Simulation summary

crystal  space group  case  method  remark  result
PdPtTi₂  Pm  -  EAM (force field)  doubtful  volume 16.4 Å³ per atom
lanthanum bromide (LaBr₃)  R3̄  in the YBr₃ lattice  HLE17  doubtful  hole mass (harmonic mean over directions) 4.983 m_e